DFT results

hydroxylated α-cristobalite SiO2(101) (single silanols, 4.9 OH/nm²), reaction O-BEt2* + NH3 → O-BEt(NH2)* + C2H6 (co-reactant's ligand exchange; following O-H* + BEt3 → O-BEt2* + C2H6; the grafted B is bonded to one O of the surface), 1.63 nm² surface cell; r2SCAN+rVV10 (remark: not checked against measurements); reactant adsorption energy (negative if bound): -0.89 eV; net energy change from isolated reactants to isolated products: -1.21 eV; reaction energy from separated reactants to separated products at the most favorable site found: -1.32 eV; pre-desorption reaction energy E_rxn (vs. separated reactants): -1.19 eV; desorption energy of the gaseous byproduct: -0.02 eV
β-Si3N4(0001) surface with 6.0 NH2/nm² and 6.0 NH/nm², reaction N-H* + ZrCp(NMe2)3 → N-Zr(NMe2)3* + CpH (first ligand exchange), 1.50 nm² surface cell; RPBE//r2SCAN+rVV10 (remark: not checked against measurements); reactant adsorption energy (negative if bound): 0.45 eV; net energy change from isolated reactants to isolated products: 1.25 eV; reaction energy from separated reactants to separated products at the most favorable site found: 1.19 eV; pre-desorption reaction energy E_rxn (vs. separated reactants): 1.98 eV; desorption energy of the gaseous byproduct: -0.73 eV
Ge(100)-(2×1), with one H on each dimer atom, reaction Ge-H* + SiH2(NEt2)2 → Ge-NEt2* + SiH3(NEt2) (ligand's swap with surface hydrogen), 1.28 nm² cell; HSE06-D3(BJ)//r2SCAN+rVV10 (remark: not checked against measurements); adsorption energy before reaction (negative if bound): -0.82 eV; E(separated products) − E(separated reactants): 0.46 eV; pre-desorption reaction energy, from separated reactants to adsorbed products: -0.18 eV; desorption energy E_des (gaseous product): 0.63 eV
dimerized Si(100)-(2×1) with one terminal Si-F bond per dimer atom, etch step (*Si)2(*SiF)Si• + SF4(g) → (*Si)2(*SiF)SiF + SF3(g) (the dangling bond taking F from SF4), 1.18 nm² supercell; rev-vdW-DF2//r2SCAN+rVV10 (remark: not checked against measurements); reactant adsorption energy (negative if bound): -0.40 eV; energy change on forming the adsorbed products from the separated reactants: -1.76 eV